RPBE//rev-vdW-DF2 run on Rh(hfac)(CO)2(ads) → Rh(CF3C(O)CC(CF3)O)(CO)2(ads) + H(ads) on Rh(111) bearing 23.5 B atoms per square nanometre, 1.57 nm² cell, hfac: hexafluoroacetylacetonate (remark: the layer has a lower arrangement that the search missed; the barrier may be too high, as the path starts above the reactants' lowest state; the surface itself rearranges; the layer rearranges into a higher form than its reference, and a lower one may exist; the search may have missed a lower arrangement of the layer; only an estimate, as no saddle converged) finished: energy of the transition state relative to the gas-phase reactant = 0.89 eV, energy of the transition state less that on the clean surface, both relative to the gas = 0.02 eV
DFT (r2SCAN) run on amorphous indium gallium zinc oxide with an atomic ratio of In:Ga:Zn = 2:3:1, O atom (bonded to 3 Ga; 2.54 Å from the defect) at interstitial H (charge +1; as a hydroxyl; nearest metals Ga at 2.4 Å, Ga at 2.5 Å, In at 2.7 Å, Ga at 2.9 Å and Ga at 3.0 Å) (remark: not checked against measurements; a learned potential made the glass; without the cell's charged background, about 0.2 eV higher per unit of positive charge; with the core hole its sign may differ) finished: initial-state O 1s binding-energy shift (relative to its element's mean in the defect-free film) = -0.23 eV, initial-state O 1s binding-energy shift (relative to the same atom without the defect) = 0.15 eV
hybrid DFT (HSE06) run on 4H-SiC [P63mc], Al on Si's site next to Si on C's site, on the quasi-cubic site of C and the quasi-cubic site of Si, net spin 0 μB at charge +1 and 1 μB at charge 0 finished: mass-weighted displacement ΔQ between the charge states (+1/0) = 1.65 amu^½ Å, largest displacement of an atom between the charge states (+1/0) = 0.25 Å
rev-vdW-DF2 run on Si2Cl6 on Si-terminated tetragonal MoSi2(112) with 6.5 preadsorbed Cl atoms per nm², slab cell with a surface area of 1.24 nm² (remark: the surface itself rearranges; may include a further rebuilding of the surface) finished: Cl-Si bond length within the adsorbate = 2.05 Å, Si-Si bond length within the adsorbate = 2.34 Å
HSE06 at r2SCAN's lattice run on bixbyite In2O3 [Ia-3, No. 206], C_{O}–F_{O} pair, charge -1, C1 symmetry, local vibrational mode: the 2nd highest of 3 (remark: its lab check passed, but had no case like this; may lie within the host's longitudinal optical band) finished: harmonic wavenumber = 671 cm-1
PBEsol on HSE06 geometries run on amorphous Al2O3 on amorphous InGa3Zn2O8, O vacancy (charge +2; 1.9 Å into the amorphous Al2O3 from the interface; nearest its centre are O at 2.0 Å, Al at 2.2 Å and Al at 2.3 Å) in a stack (remark: atoms' shifts narrowly missed their lab check; one small model of the interface) finished: initial-state Ga 2p binding-energy shift caused by the defect (one atom 3.0 Å from the defect's centre) = 0.84 eV, initial-state O 1s binding-energy shift caused by the defect (one atom 3.0 Å from the defect's centre) = 0.68 eV, initial-state Al 2p binding-energy shift caused by the defect (one atom 3.0 Å from the defect's centre) = 0.65 eV, initial-state Ga 2p binding-energy shift caused by the defect (one atom 3.3 Å from the defect's centre) = 0.63 eV, initial-state O 1s binding-energy shift caused by the defect (one atom 3.4 Å from the defect's centre) = 0.66 eV
rev-vdW-DF2//r2SCAN+rVV10 run on (0001) face of β-Si3N4 bearing 6.0 NH2 and 6.0 NH per 100 Å², reaction N-H* + AlH3(NEtMe2) → N-AlH2(NEtMe2)* + H2 (first ligand exchange), A_cell = 1.50 nm² (remark: r2SCAN+rVV10 missed its lab check on barriers) finished: activation barrier (from the adsorbed state) = 1.05 eV, transition-state energy (relative to the separated reactants) = 0.30 eV, reverse barrier (from the adsorbed products) = 1.08 eV
RPBE on r2SCAN+rVV10 geometries run on one Zr atom on a free-standing GaS monolayer missing one S atom from its upper face (remark: the same calculation in r2SCAN+rVV10 missed its lab check; may not be converged) finished: energy relative to the free atom (at the transition state for passing through) = -3.23 eV, energy relative to an adatom on the pristine sheet (at the transition state for passing through) = -0.29 eV
RPBE run on diffusion of the pair of substitutional Si and a vacancy on Ni sites along the Σ9 (221)[1-10] symmetric tilt grain boundary in CsCl-type NiAl (remark: not checked against measurements; a path might leave an antisite behind; a lower path may exist) finished: migration barrier (along [1-10]) = 2.05 eV, migration barrier (along [11-4]) = 2.44 eV
RPBE//r2SCAN+rVV10 run on bare CaO(100), reaction Ca* + 2 HCl(g) + CO(g) → Ca vacancy holding 2 H + CaCl2(CO)(g) at a top Ca atom (originally bonded to 5 O), 1.37 nm² cell (remark: not checked against measurements) finished: overall reaction energy per atom removed = -0.58 eV
hybrid DFT (HSE06) run on hexagonal La2O3 [P-3m1, No. 164], Ni_{La}, charge -1, spin 1, about C3v symmetry, nucleus: O with 1 Ni at 2.03 Å and 3 La at 2.41 to 2.48 Å, 2.03 Å from the atom with the most spin, mean of 3 alike finished: isotropic ¹⁷O hyperfine coupling a = -8.69 MHz, axial ¹⁷O hyperfine coupling b (A∥ = a + 2b) = -2.27 MHz, quadrupole coupling eQVzz/h of ¹⁷O = -2.50 MHz, field-gradient asymmetry η = 0.19, net spin on the atom (in its Voronoi cell) = 0.041 electrons, net s spin on the atom (in its PAW sphere) = 0.002 electrons
DFT (r2SCAN) run on α-Al2O3, Al_{i}, spin-polarized, total moment 1 μB at charge state 0 and 0 μB at charge state -1, not the lowest-energy structure but a metastable one at charge state -1 (remark: such energies were too low in their lab check) finished: vertical photoionization energy (electron release from charge -1) = 1.82 eV, vertical emission energy if radiative (hole capture at charge -1) = 5.33 eV
DFT (r2SCAN) run on Zr-substituted rutile GeO2 (P42/mnm) ([Zr] = 2.2×10²¹ cm⁻³, 6.25% of Ge sites), neutral dopants on a regular lattice, r2SCAN cell of the dopant-free crystal (remark: not checked against measurements) finished: mean linear lattice strain if the cell were freed = 0.823 %, lattice strain along c if the cell were freed = 0.968 %, lattice strain perpendicular to c if the cell were freed = 0.750 %, linear lattice strain per dopant density = 3.68 Å³, calculated change in the band gap from the dopants' lattice strain alone = -0.349 eV
B3LYP-D4/C-PCM run on the first transition state in the aqueous cleavage of the Si-Ge bond of Si(GeH3)(OH)2-GeH3 (a cluster model of SiGe) by water, 4 further explicit waters, in pure water, associative path; at this point: Si-O forms finished: Si-Ge distance (bond to the leaving group) = 2.452 Å, magnitude of the imaginary frequency = 97 cm-1, Si-O distance (forming bond) = 2.253 Å, angle between the forming bond and the bond to the leaving group = 178 degrees
DFT (r2SCAN) run on c-BAs, I_{As} (remark: this charge state isn't settled) finished: Bader charge of the I atom (defect charge 0) = 0.00 e
r2SCAN+rVV10 run on t-HfO2 (space group P42/nmc) with 3.12% of the anion sites occupied by S, fully relaxed Hf32O62S2 supercell (remark: not checked against measurements; the tetragonal cell is distorted, and is tetragonal only on average) finished: Hill bulk modulus = 219 GPa, Hill shear modulus = 83 GPa